Q: What does r2SCAN+rVV10 give for the polar Pca2₁ phase of HfO2 with 12.5 cat.% Ce ((001)-oriented film at -2% biaxial strain, single Hf28Ce4O64 special quasirandom structure)?
A: The mean qB(Ce) is 2.41 e, the mean qB(Hf) is 2.72 e and the mean qB(O) is -1.34 e.